DFT results

According to DFT-PBEsol, Al2NP [R3m, no. 160] (+1.2% biaxial strain in the (0001) plane) has an out-of-plane strain ε⊥ for the (0001) orientation of -0.648 %. According to DFT-PBE, cubic Ba2BiTaO6 [Fm-3m] (+1.6% biaxial strain in the (001) plane) has a volume per atom of 16.7 Å³ per atom.